Calculated properties

We ran r²SCAN on CoNi6Cu in P4/mmm, #123 and found that its bulk modulus is 213 GPa.

When Ag3In8Ga in C2, #5 is calculated with r²SCAN, the bulk modulus is 56 GPa.

When Na14Cu7Ti5Sn2O28 in P2/m, #10 is calculated with r²SCAN+U, the bulk modulus is 103 GPa.

When Mg3CdZn2Te6 in Cm, #8 is calculated with r²SCAN+rVV10, the bulk modulus is 43 GPa.

When NaW3Te3 in C2/m, #12 is calculated with r²SCAN+rVV10, the bulk modulus is 29 GPa.

When AgCuIn2S4 in Pc, #7 is calculated with r²SCAN, the bulk modulus is 65 GPa.

We ran r²SCAN+U on GeO2 in I4/m, #87 and found that its bulk modulus is 148 GPa. In the lab, GeO2 (rutile type, P42/mnm) shows a bulk modulus of 250 GPa.

We ran r²SCAN on raspite-type PbWO4 and found that its bulk modulus is 59 GPa. When PbWO4 (I41/a) is measured, the bulk modulus is 67 GPa.

We ran r²SCAN on MgGaAsS in R3m, #160 and found that its bulk modulus is 64 GPa.

We ran PBEsol on Cu2Ga4Bi in I4/mmm, #139 and found that its bulk modulus is 77 GPa.

When Ta2O3F3 in R-3m, #166 is calculated with r²SCAN, the bulk modulus is 166 GPa.

We ran r²SCAN on CaIr2Si2 in I4/mmm, #139 and found that its bulk modulus is 152 GPa.

We ran PBEsol on Sc2Nb2AlC3 in P63/mmc, #194 and found that its bulk modulus is 158 GPa.

We ran r²SCAN on SrNiH3 in Cmcm, #63 and found that its bulk modulus is 56 GPa.

When Cu7S3Cl4 in Cm, #8 is calculated with r²SCAN, the bulk modulus is 59 GPa.

We ran r²SCAN on BaTeO3 in R3c, #161 and found that its bulk modulus is 40 GPa.